DFT results

| Formula | Symmetry | Method | Remark | Result |
|---|---|---|---|---|
| AuAsSe | Pca21 | r²SCAN with spin–orbit coupling | The undoped crystal's own electrons and holes change the coefficient by 10 μV/K or more up to 10¹⁹ per cm³ at 600 K and up to 10¹⁹ at 900 K, and the second set's often at heavier doping and lower temperature too. Those values, of which some even have their sign reversed, hang on the gap, and on giving electrons and holes the same relaxation time. r2SCAN usually makes a gap too narrow. HSE06 gives these bands a gap of 0.71 eV | undoped electrical conductivity over relaxation time at room temperature 0.00054 ×10¹⁸ per Ω m s; undoped electrical conductivity over relaxation time at 600 K 0.11 ×10¹⁸ per Ω m s; undoped electrical conductivity over relaxation time at 900 K 0.83 ×10¹⁸ per Ω m s |
| chalcopyrite InCuTe2 | - | HSE06 with spin–orbit coupling | - | undoped electrical conductivity over relaxation time along the a axis at 600 K 0.0011 ×10¹⁸ per Ω m s; undoped electrical conductivity over relaxation time along the a axis at 900 K 0.028 ×10¹⁸ per Ω m s; σc/τ (undoped, 600 K) 0.00096 ×10¹⁸ per Ω m s; σc/τ (undoped, 900 K) 0.023 ×10¹⁸ per Ω m s |
| Ge3Se2S | No. 12 | r²SCAN with spin–orbit coupling | The undoped crystal's own electrons and holes change the coefficient by 10 μV/K or more up to 10¹⁸ per cm³ at 300 K, up to 10¹⁹ at 600 K and up to 10¹⁹ at 900 K, and the second set's often at heavier doping and lower temperature too. Those values hang on the gap, and on giving electrons and holes the same relaxation time. r2SCAN can close a real gap. HSE06 gives these bands a gap of 0.15 eV | undoped electrical conductivity over relaxation time at room temperature 0.84 ×10¹⁸ per Ω m s; undoped electrical conductivity over relaxation time at 600 K 3.1 ×10¹⁸ per Ω m s; undoped electrical conductivity over relaxation time at 900 K 6.8 ×10¹⁸ per Ω m s |
| Cu2HgSnTeS3 | Cm | r²SCAN with spin–orbit coupling | The undoped crystal's own electrons and holes change the coefficient by 10 μV/K or more up to 10¹⁹ per cm³ at 300 K, up to 10²⁰ at 600 K and up to 10²⁰ at 900 K, and the second set's often at heavier doping and lower temperature too. Those values, of which some even have their sign reversed, hang on the gap, and on giving electrons and holes the same relaxation time. r2SCAN usually makes a gap too narrow. HSE06 gives these bands a gap of 0.51 eV | electrical conductivity per relaxation time σ/τ of the undoped material in its most conductive direction at room temperature 0.84 ×10¹⁸ per Ω m s; electrical conductivity per relaxation time σ/τ of the undoped material in its most conductive direction at 600 K 2.5 ×10¹⁸ per Ω m s; electrical conductivity per relaxation time σ/τ of the undoped material in its most conductive direction at 900 K 5.5 ×10¹⁸ per Ω m s; second-largest eigenvalue of the σ/τ tensor at zero doping and 300 K 0.69 ×10¹⁸ per Ω m s; second-largest eigenvalue of the σ/τ tensor at zero doping and 600 K 2.2 ×10¹⁸ per Ω m s; second-largest eigenvalue of the σ/τ tensor at zero doping and 900 K 4.7 ×10¹⁸ per Ω m s |
| SnBeAsP | No. 9 | HSE06 with spin–orbit coupling | - | undoped electrical conductivity over relaxation time at 900 K 0.0018 ×10¹⁸ per Ω m s |
| GaGeAsSe | No. 156 | r²SCAN with spin–orbit coupling | The undoped crystal's own electrons and holes change the coefficient by 10 μV/K or more up to 10¹⁸ per cm³ at 900 K, and the second set's often at heavier doping and lower temperature too. Those values hang on the gap, and on giving electrons and holes the same relaxation time. r2SCAN usually makes a gap too narrow. HSE06 gives these bands a gap of 1.10 eV | undoped electrical conductivity over relaxation time at 600 K 0.0048 ×10¹⁸ per Ω m s; undoped electrical conductivity over relaxation time at 900 K 0.11 ×10¹⁸ per Ω m s |
| kawazulite (Bi2Te2Se) | - | r²SCAN with spin–orbit coupling | The undoped crystal's own electrons and holes change the coefficient by 10 μV/K or more up to 10¹⁸ per cm³ at 300 K, up to 10¹⁹ at 600 K and up to 10²⁰ at 900 K, and the second set's often at heavier doping and lower temperature too. Those values, of which some even have their sign reversed, hang on the gap, and on giving electrons and holes the same relaxation time. r2SCAN usually makes a gap too narrow. HSE06 gives these bands a gap of 0.27 eV | undoped electrical conductivity over relaxation time at room temperature 0.051 ×10¹⁸ per Ω m s; undoped electrical conductivity over relaxation time at 600 K 1.0 ×10¹⁸ per Ω m s; undoped electrical conductivity over relaxation time at 900 K 3.4 ×10¹⁸ per Ω m s |
| arsenolamprite (As) | - | HSE06 with spin–orbit coupling | - | σc/τ (undoped, 300 K) 0.0069 ×10¹⁸ per Ω m s; σc/τ (undoped, 600 K) 0.23 ×10¹⁸ per Ω m s; σc/τ (undoped, 900 K) 1.0 ×10¹⁸ per Ω m s |